Compound	Symmetry	Case	Functional	Remark	Result
Pt₃Ge₂	Pnma, No. 62	(001) surface plane, 2 Ge (out of Pt₄Ge₄) termination above Pt, Pt₄Ge₂ (out of Pt₄Ge₄) and Pt	DFT (r2SCAN)	-	specific surface energy 1.08 J m⁻²
Cu₂ScO₄	C2/c, No. 15	(110) surface plane, a half layer of Cu termination above ScO	DFT (r2SCAN)	-	on-site magnetic moment μ of the outermost Cu atoms 0.31 Bohr magnetons
chalcopyrite MgSiP₂	-	Si_P	r2SCAN with HSE06 band edges	-	zero-phonon transition energy for hole capture by the q = -1 defect 1.24 eV; dFC (hole capture, initial charge state -1) 0.24 eV; average phonon energy ⟨ħω⟩ for hole trapping at a defect of charge -1 40 meV; lower-bound Huang-Rhys factor for capture of a hole by the defect with charge -1 6.1; classical hole capture barrier from the configuration coordinate diagram (initial charge -1) 1.02 eV; PL band maximum ħω_max for radiative capture of a VBM hole in charge state -1 1.00 eV
ordered ZnTe₀.₅Se₀.₅	R3m, No. 160	F_Te	DD-RSH-CAM	-	(−/+) CTL above the VBM 1.57 eV; (−/+) CTL below the CBM 0.43 eV
AgCuIn2Te2Se2	C2	(110) surface, ending in Te over In, from the bulk band edges	r2SCAN+rVV10	-	E_vac − E_VBM 5.07 eV
KLuS2	R-3m	(0001) surface, ending in half a plane of K over S	DFT (r2SCAN)	The ionisation energy lies outside the usual range, so it may be wrong	K surface-atom displacement along the outward normal, referenced to the slab center -0.35 Å
NdCuS2	P21/c	Cl on S's site, site 4e at 0.09 0.73 0.5, in the growth that favours it most	r2SCAN with HSE06 band edges	-	formation energy with the Fermi level at midgap 0.80 eV
quartz-type GeO₂	-	Hf_Ge-Y_Ge pair	hybrid DFT (HSE06)	Hf_Ge–Y_Ge(-1) is lower with its parts further apart; shallow levels aren't counted	lowest stable charge state -1 e
CuBS₁.₅Se₀.₅	I4̄2d, No. 122	random mixed crystal	hybrid DFT (HSE06)	-	computed band-gap energy 2.54 eV
ordered CdTe₀.₂₅Se₀.₅S₀.₂₅	I4̄2m, No. 121	(110) surface plane, Cd termination above 2 Se, from the bulk band edges	r2SCAN+rVV10	-	E_vac − E_VBM 5.87 eV
LaBiCu₂O₂Se₂	P4mm, No. 99	Ni_Cu	hybrid DFT (HSE06)	-	(0/+) CTL above the VBM 0.45 eV; (0/+) CTL below the CBM 0.56 eV
Ca₃Si₈P₁₄	P2₁/c, No. 14	S_P, lattice site 4e (0.41, 0.1, 0.29), growth environment where the defect forms most readily	r2SCAN with HSE06 band edges	further charges may be stable	formation energy with the Fermi level at midgap 1.79 eV